InGaZnO4 with an amorphous structure, Ga atom (bonded to 4 O; 2.64 Å from the defect) at interstitial H (charge -1; as H on metal; nearest metals Ga at 1.6 Å, Ga at 2.6 Å, In at 2.7 Å, Zn at 2.9 Å and Ga at 3.0 Å); LAK on r²SCAN geometries (remark: such values missed their lab check; a learned potential made the glass; usually not the lowest form at this charge; the sign means little, as η is near 1); ⁷¹Ga quadrupole coupling C_Q (eQV_zz/h) -18.7 MHz